First-principles data

hexagonal ordered Sn0.5Ge0.5 [P63mc]
functional: r2SCAN meta-GGA
polycrystalline transverse sound velocity: 2.502 km/s
ΘD (elastic): 269.6 K

tetragonal TaF5 (tantalum pentafluoride) [I4/m]
functional: PBE+D3(BJ)
shear modulus (VRH average): 16.00 GPa
aggregate Young's modulus Y (VRH): 38.41 GPa
c11: 13.22 GPa
c12: 5.86 GPa
c13: 3.88 GPa

orthorhombic ordered W0.5Mo0.5Ge0.5Si1.5 [Amm2], -1.5% strain applied along the [010] axis
functional: CHGNet 0.3.0 (machine-learned potential)
atomic volume: 14.1 Å3/atom

Ti4C3N [R-3m], +1.5% biaxial strain in the (0001) plane, other dimensions held
functional: MACE-MPA-0 (machine-learned potential)
strain energy per atom: 9.191 meV per atom
mean in-plane stress (negative in compression): 9.459 GPa

tetragonal InHF2 [P4/mmm]
functional: DFT (PBE)
remark: doubtful
static dielectric constant: 24.8

trigonal MgS (magnesium sulfide) [P3m1], biaxial ε∥ = +2%, (0001) plane
functional: DFT (PBE)
cell parameter a: 4.115 angstrom
unit cell dimension c: 25.83 angstrom
mass per unit volume: 1.977 g cm⁻³
⟨dNN⟩: 2.473 angstrom
smallest first-neighbour distance of sulfur: 2.465 angstrom
distance from S to its farthest first-shell neighbor: 2.495 angstrom
expt.: unstrained MgS (cubic, Fm-3m): density 2.68 g/cm³ (298 K)

hexagonal LiZn2 [P63/mmc]
functional: PET-OMat-S (machine-learned potential)
atomic volume: 16.0 Å3/atom

orthorhombic HfZrNbN3 [Imm2], +1% strain applied along the [100] axis
functional: DFT (PBEsol)
cell parameter a: 3.197 angstrom
cell parameter along the b axis: 4.457 angstrom
unit cell dimension c: 9.483 angstrom
mass per unit volume: 9.946 g cm⁻³
⟨dNN⟩: 2.216 angstrom
smallest first-neighbour distance of hafnium: 2.196 angstrom

ScGaO3 [Pnma], +1.5% uniaxial strain along [001]
functional: optB88-vdW
computed Eg: 3.95 eV

MgO [Fm-3m]
functional: rVV10
formation energy per atom: -2.92 eV/atom
expt.: formation enthalpy -143.84 kcal/mol (fcc, 298 K)

orthorhombic ordered MgS0.6Se0.2Te0.2 [Imm2]
functional: DFT (PBE)
atomic volume: 25.8 Å3/atom

orthorhombic Ge2N2O [Cmc21], biaxial ε∥ = -1.2%, (100) plane
functional: DFT-LDA
electron band mass: 0.33 m_e